Calculated properties

| Compound | Symmetry | System | Theory | Remark | Result |
|---|---|---|---|---|---|
| ordered Ga0.25In0.75N | P-43m | - | PBE | - | B0 131 GPa |
| ordered Sn1.5Ge1.5N4 | Imm2 | - | MACE-MPA-0+D3(BJ) (machine-learned potential) | - | Debye temperature from elastic constants 552.6 K |
| Cs2LiLaI6 | Fm-3m | - | MACE-MPA-0+D3(BJ) (machine-learned potential) | - | B0 17 GPa |
| NaTlZn2F6 | Pmm2 | pressurized to 5 GPa | PBE | doubtful | direction-averaged hole mass mh (harmonic mean) 1.512 m_0 |